With PBEsol, we obtain for the band of the Mo-O stretch of O bonded to Mo (the lower in wavenumber of 2 such; one mode per cell) at the reacting site after the step S-H* + MoO2Cl2 → S-MoO2Cl* + HCl on sphalerite-type ZnS(110) with a 2:1 mix of molecular and dissociated (SH + H) H2S, totaling one molecule per surface Zn (cell area 1.2 nm²) (remark: not checked against measurements; the product may have lower forms; rough, from few k-points) an IR band intensity per simulation cell (sum over both field directions parallel to the surface) of 400 km/mol.
Calculations on a polar Pca2_1 HfO2(001) slab between the (110) faces of two chromium electrodes shorted together (8 cation planes thick, bcc Cr strained to fit the film, abrupt single-domain model, polarization counted from cubic fluorite, at the interface that the polarization points toward) with r²SCAN+rVV10 (remark: not checked against measurements; the electrode is strained by up to 5.4%) yield an areal density of O(film)–Cr(electrode) contacts of 15.3 per nm², a shortest distance from a film oxygen atom to an electrode chromium atom of 1.97 Å, a mean interfacial bond length between film O and electrode Cr of 2.11 Å, an areal density of Hf(film)–Cr(electrode) contacts of 30.6 per nm², a shortest distance from a film hafnium atom to an electrode chromium atom of 2.64 Å and a mean interfacial bond length between film Hf and electrode Cr of 3.04 Å.
Calculations on the reaction in which HO2⁻ in water oxidizes the silicon–silicon bond of the Si model cluster Si(OH)3-SiH2SiH3 (3 extra explicit H2O, [etchant] = 1 M, multistep oxidation pathway) with PBE0-D3(BJ)/SMD//B3LYP-D4 (remark: this method missed its lab check) yield a maximum Gibbs energy rise from the reactants or any minimum to a later transition state at 25 °C of 42.5 kJ mol⁻¹ and a per-bond log10 TST rate (rate in s⁻¹) for 1 M etchant at T = 25 °C of 5.3.
Calculations on Sc solute in HfB2 (space group P6/mmm) (rich limits from the elemental reference phases or the onset of spontaneous vacancy formation, neglecting secondary compound phases) with RPBE on r²SCAN geometries (remark: the same calculation in r2SCAN missed its lab check; may not be converged with the cell's size; this route is in doubt) yield an equilibrium E_a for Hf-vacancy-assisted diffusion from the ground-state site, Hf-rich of 10.70 eV and a Q (V_Hf mechanism, equilibrium, B-rich, from the most stable site) of 7.77 eV.
With r2SCAN, we obtain for the O vacancy paired with P substituting for Si (V_O–P_Si) in zircon-type HfSiO4 (net charge -3 e) (remark: such values missed their lab check) a defect-induced change in the 2p binding energy of one silicon atom 3.3 Å from the center of the defect (initial-state model, relative to the perfect crystal) of -0.84 eV, an initial-state O 1s ΔBE referenced to the defect-free host (1 atom, distance to defect center 3.4 Å, algebraic minimum over 2 nonequivalent sites at that distance) of -1.06 eV, a mean O 1s BE shift vs. defect-free bulk in the initial-state approximation (2 atoms 3.4 Å from the defect centre, higher-valued of 2 groups at this distance) of -0.93 eV, a defect-induced change in the 2p binding energy of one silicon atom 3.4 Å from the center of the defect (initial-state model, relative to the perfect crystal) of -0.73 eV, a defect-induced change in the 1s binding energy of one oxygen atom 3.8 Å from the center of the defect (initial-state model, relative to the perfect crystal) of -0.85 eV and a defect-induced change in the 1s binding energy of one oxygen atom 4.8 Å from the center of the defect (initial-state model, relative to the perfect crystal) of -1.15 eV.
With HSE06 on r²SCAN geometries, we obtain for an In atom (bonded to 6 O; 3.88 Å from the defect) at interstitial H (charge -1; as H on metal; nearest metals Ga at 1.6 Å, In at 2.3 Å, Zn at 2.7 Å, In at 2.8 Å and In at 3.3 Å) in a-InGaZnO (In:Ga:Zn = 3:2:1) (remark: such values missed their lab check, which had only other elements; a learned potential made the glass; usually not the lowest form at this charge) a ¹¹⁵In quadrupolar coupling constant C_Q of -309 MHz.
Calculations on the gas-phase dissociative ionization e⁻ + ZnMe(SiMe3) → ZnMe⁺ + SiMe3 + 2 e⁻ with CCSD(T)//ωB97X-D3(BJ) (remark: not checked against measurements) yield a thermodynamic threshold energy at 0 K of 10.25 eV.
Calculations on Cd hopping between interstitial positions in RuSi (space group Pm-3m) with r2SCAN yield a μ(Cd) in the lowest-energy state of 0 μB, a defect-induced volume change upon relaxation, lowest-energy state of 30.7 Å^3, a minimum Cd-Ru distance in the ground state of 2.67 Å and a minimum Cd-Si distance in the ground state of 2.71 Å.